First-principles data

DD-PBE0 on HSE06 geometries predicts that C on N's site next to Zn on Al's site in wurtzite AlN in P63mc (charge -1, spin 1/2, about C3v symmetry, nucleus: Al with 4 N at 1.85 to 1.90 Å, 3.74 Å from the atom with the most spin, mean of 6 alike) has a ²⁷Al quadrupolar coupling constant of -3.96 MHz and a local spin population from Voronoi analysis of -0.001 electrons.
DD-PBE0 on HSE06 geometries predicts that Ga at the Al position neighboring interstitial O in alpha-Al2O3 (charge -1, spin 1/2, about C1 symmetry, nucleus: Al with 6 O at 1.83 to 2.05 Å, 1.85 Å from the atom with the most spin) (remark: this charge is never the stable one) has a ²⁷Al quadrupolar coupling constant of -7.60 MHz and a local spin population from Voronoi analysis of -0.005 electrons.